Calculated properties

AlIr5Sc4 in P4/mmm, No. 123 by DFT-r2SCAN (remark: metallic, and in good metals electrons carry most of the heat) => bulk modulus divided by modulus of rigidity 2.26, vl 5.01 km s⁻¹, transverse wave speed cT 2.64 km s⁻¹, Debye sound velocity vD 2.96 km s⁻¹, Debye temperature θD 350 K, minimal lattice thermal conductivity (k_min) 0.91 W m-1 K-1
Cd3SeS2 in Fdd2 by r²SCAN+rVV10 => bulk modulus divided by modulus of rigidity 3.86, vl 3.98 km s⁻¹, transverse wave speed cT 1.75 km s⁻¹, Debye sound velocity vD 1.97 km s⁻¹, Debye temperature θD 198 K, minimal lattice thermal conductivity (k_min) 0.47 W m-1 K-1
CuGdO2 in P6_3/mmc, No. 194 by DFT-r2SCAN => bulk modulus divided by modulus of rigidity 3.81, vl 5.03 km s⁻¹, transverse wave speed cT 2.22 km s⁻¹, Debye sound velocity vD 2.50 km s⁻¹, Debye temperature θD 296 K, minimal lattice thermal conductivity (k_min) 0.83 W m-1 K-1
vanadium monoselenide in P6_3/mmc, No. 194 by DFT-r2SCAN => bulk modulus divided by modulus of rigidity 1.63, vl 5.10 km s⁻¹, transverse wave speed cT 2.97 km s⁻¹, Debye sound velocity vD 3.29 km s⁻¹, Debye temperature θD 371 K, minimal lattice thermal conductivity (k_min) 0.88 W m-1 K-1
CaCu3Ga2O12Ta2 in Pn-3, No. 201 by DFT-r2SCAN => bulk modulus divided by modulus of rigidity 1.99, vl 7.06 km s⁻¹, transverse wave speed cT 3.88 km s⁻¹, Debye sound velocity vD 4.32 km s⁻¹, Debye temperature θD 590 K, minimal lattice thermal conductivity (k_min) 1.7 W m-1 K-1
Ca2InOY in P4/mmm, No. 123 by DFT-r2SCAN (remark: metallic, and in good metals electrons carry most of the heat) => bulk modulus divided by modulus of rigidity 1.24, vl 5.57 km s⁻¹, transverse wave speed cT 3.47 km s⁻¹, Debye sound velocity vD 3.82 km s⁻¹, Debye temperature θD 405 K, minimal lattice thermal conductivity (k_min) 0.88 W m-1 K-1
Ca2FeMoO6 in P2_1/c, No. 14 by r²SCAN+U => bulk modulus divided by modulus of rigidity 2.29, vl 7.11 km s⁻¹, transverse wave speed cT 3.73 km s⁻¹, Debye sound velocity vD 4.18 km s⁻¹, Debye temperature θD 548 K, minimal lattice thermal conductivity (k_min) 1.6 W m-1 K-1
GaRh6Ru in P4/mmm, No. 123 by DFT-r2SCAN (remark: metallic, and in good metals electrons carry most of the heat) => bulk modulus divided by modulus of rigidity 1.90, vl 6.15 km s⁻¹, transverse wave speed cT 3.42 km s⁻¹, Debye sound velocity vD 3.81 km s⁻¹, Debye temperature θD 473 K, minimal lattice thermal conductivity (k_min) 1.3 W m-1 K-1
Hf7N8 in P-1 by DFT-r2SCAN (remark: metallic, and in good metals electrons carry most of the heat) => bulk modulus divided by modulus of rigidity 1.47, vl 6.20 km s⁻¹, transverse wave speed cT 3.70 km s⁻¹, Debye sound velocity vD 4.10 km s⁻¹, Debye temperature θD 530 K, minimal lattice thermal conductivity (k_min) 1.4 W m-1 K-1
Rb2PdF6 in P63mc by DFT-r2SCAN => bulk modulus divided by modulus of rigidity 1.99, vl 3.09 km s⁻¹, transverse wave speed cT 1.69 km s⁻¹, Debye sound velocity vD 1.89 km s⁻¹, Debye temperature θD 220 K, minimal lattice thermal conductivity (k_min) 0.55 W m-1 K-1
Ni2Sb3Te in Pm, No. 6 by DFT-r2SCAN (remark: metallic, and in good metals electrons carry most of the heat) => bulk modulus divided by modulus of rigidity 2.01, vl 4.41 km s⁻¹, transverse wave speed cT 2.41 km s⁻¹, Debye sound velocity vD 2.69 km s⁻¹, Debye temperature θD 288 K, minimal lattice thermal conductivity (k_min) 0.66 W m-1 K-1
CsGeI3 in R3m by r²SCAN+rVV10 => bulk modulus divided by modulus of rigidity 1.54, vl 2.37 km s⁻¹, transverse wave speed cT 1.40 km s⁻¹, Debye sound velocity vD 1.55 km s⁻¹, Debye temperature θD 133 K, minimal lattice thermal conductivity (k_min) 0.24 W m-1 K-1